Pd₂PtAl in I4/mcm was studied in DFT-r2SCAN, where its mean imaginary part of the interband dielectric function from 800 to 2500 nm equals 33.
Within DFT-r2SCAN, Zr₃Al₂ in P4₂/mnm is found to have a mean imaginary part of the interband dielectric function from 800 to 2500 nm of 32.
Within DFT-r2SCAN, Y₄GeS₃ in I4/mmm is found to have a mean imaginary part of the interband dielectric function from 800 to 2500 nm of 5.5.
Within DFT-r2SCAN, Nb₄Cr₃Ru in Pmmm is found to have a mean imaginary part of the interband dielectric function from 800 to 2500 nm of 32.